DFT-r2SCAN predicts that NbMoCo6 (P-6m2) (-2.25% uniaxial strain along [0001]) (remark: doubtful) has a calculated band gap of 0.00 eV.
DFT-PBE predicts that SnGe5 (Imm2) has a calculated band gap of 0.00 eV.
HSE06@PBE predicts that CaAl2HfO6 (P4/mmm) (at 6 GPa) has a calculated band gap of 3.99 eV.
rSCAN predicts that Sr2ZrPbO6 (P4/mmm) (using the Ba2ZrPbO6 cell parameters) has a calculated band gap of 1.57 eV.